DFT results

* PtZrSe4 [P-3m1], temperature: 300: r2SCAN+rVV10 maximum over directions of the lattice thermal conductivity (LTC) at 300 K using r²SCAN with a dispersion correction 28.1 W m-1 K-1, 300 K lattice thermal conductivity (LTC) in the lowest-κ direction from r2SCAN Boltzmann transport calculations 1.25 W m-1 K-1, r2SCAN+rVV10 anisotropy ratio (max/min) of the lattice thermal conductivity at 300 K 22.5, direction-averaged phonon thermal conductivity of the isotopically pure crystal at 300 K from the Boltzmann transport equation with r2SCAN 20.02 W m-1 K-1, mean phonon Γ/ω (r2SCAN+vdW, 300 K) 0.9 %, fractional contribution of intermode tunnelling to κph at T = 300 K from the phonon Boltzmann equation in r2SCAN 0.0 %
* ZrS3 (zirconium trisulfide) [P2_1/m], temperature: 300: r2SCAN+rVV10 maximum over directions of the lattice thermal conductivity (LTC) at 300 K using r²SCAN with a dispersion correction 23.4 W m-1 K-1, direction-averaged phonon thermal conductivity of the isotopically pure crystal at 300 K from the Boltzmann transport equation with r2SCAN 12.57 W m-1 K-1, τ_4ph⁻¹/τ_tot⁻¹ for heat-carrying modes (r2SCAN-BTE, T = 300 K) 10 %, Λ at κ_cum/κL = 0.5 (r2SCAN phonon BTE, 300 K) 65.1 nm
* HfSeS [P-3m1], temperature: 300: r2SCAN+D4 maximum over directions of the lattice thermal conductivity (LTC) at 300 K using r²SCAN with a dispersion correction 13.3 W m-1 K-1, 300 K lattice thermal conductivity (LTC) in the lowest-κ direction from r2SCAN Boltzmann transport calculations 1.02 W m-1 K-1, r2SCAN+rVV10 anisotropy ratio (max/min) of the lattice thermal conductivity at 300 K 13.0, direction-averaged phonon thermal conductivity of the isotopically pure crystal at 300 K from the Boltzmann transport equation with r2SCAN 9.25 W m-1 K-1, mean phonon Γ/ω (r2SCAN+vdW, 300 K) 2.7 %, fractional contribution of intermode tunnelling to κph at T = 300 K from the phonon Boltzmann equation in r2SCAN 1 %
* NbS2Cl2 [C2/m], temperature: 300: r2SCAN+rVV10 maximum over directions of the lattice thermal conductivity (LTC) at 300 K using r²SCAN with a dispersion correction 12.4 W m-1 K-1, 300 K lattice thermal conductivity (LTC) in the lowest-κ direction from r2SCAN Boltzmann transport calculations 1.32 W m-1 K-1, r2SCAN+rVV10 anisotropy ratio (max/min) of the lattice thermal conductivity at 300 K 9.3, direction-averaged phonon thermal conductivity of the isotopically pure crystal at 300 K from the Boltzmann transport equation with r2SCAN 7.33 W m-1 K-1, mean phonon Γ/ω (r2SCAN+vdW, 300 K) 0.9 %, fractional contribution of intermode tunnelling to κph at T = 300 K from the phonon Boltzmann equation in r2SCAN 2 %
* NdOBr (neodymium oxybromide) [P4/nmm], temperature: 300: r2SCAN+rVV10 maximum over directions of the lattice thermal conductivity (LTC) at 300 K using r²SCAN with a dispersion correction 7.8 W m-1 K-1, direction-averaged phonon thermal conductivity of the isotopically pure crystal at 300 K from the Boltzmann transport equation with r2SCAN 5.94 W m-1 K-1, τ_4ph⁻¹/τ_tot⁻¹ for heat-carrying modes (r2SCAN-BTE, T = 300 K) 9 %, Λ at κ_cum/κL = 0.5 (r2SCAN phonon BTE, 300 K) 17.9 nm
* La2SiCl2 [R-3m], temperature: 300: r2SCAN+D4 maximum over directions of the lattice thermal conductivity (LTC) at 300 K using r²SCAN with a dispersion correction 7.8 W m-1 K-1, 300 K lattice thermal conductivity (LTC) in the lowest-κ direction from r2SCAN Boltzmann transport calculations 0.70 W m-1 K-1, r2SCAN+rVV10 anisotropy ratio (max/min) of the lattice thermal conductivity at 300 K 11.2, direction-averaged phonon thermal conductivity of the isotopically pure crystal at 300 K from the Boltzmann transport equation with r2SCAN 5.50 W m-1 K-1, mean phonon Γ/ω (r2SCAN+vdW, 300 K) 1.7 %, fractional contribution of intermode tunnelling to κph at T = 300 K from the phonon Boltzmann equation in r2SCAN 1 %